| compound | system | functional | remark | result |
|---|---|---|---|---|
| bcc Mo symmetric tilt Σ9 (114)/[1-10] GB with Zr solute | 1 solute atom per 0.84 nm² | r2SCAN | not checked against measurements | free-surface segregation energy from a substitutional site in bulk Mo (negative if bound) (solute at its most stable site on either fracture surface) -1.20 eV |
| Si at the coincidence interface of Mo(110) with Si-terminated 3C-SiC(111) | solute coverage 1 atom per 0.84 nm², 6:5 coincidence cell, 19.5° rotation, SiC strained 2.3% and 0.2% | r2SCAN | not checked against measurements; an idealized interface, with no sites tried inside the SiC | free-surface segregation energy from a substitutional site in bulk Mo (negative if bound) (solute on the Mo fracture surface) -1.55 eV |
| W at the Mo(110)/TiN(111) coincidence interface with N-terminated TiN | solute coverage 1 atom per 0.98 nm², 14:13 coincidence cell, 0.8° rotation, TiN strained 0.2% and -2.7% | r2SCAN | not checked against measurements; an idealized interface, with no sites tried inside the TiN; the fracture surfaces are metastable | free-surface segregation energy from a substitutional site in bulk Mo (negative if bound) (solute on the TiN fracture surface) -0.63 eV |